Simulation summary

crystal; space group; case; functional; density of electronic states g(E) within roughly 0.4 eV on either side of the Fermi level [states/eV per atom]
GaCuTa₄; I422; substitutional Ni impurity at the Cu site (NiCu), 1 in 4; PBEsol; 0.746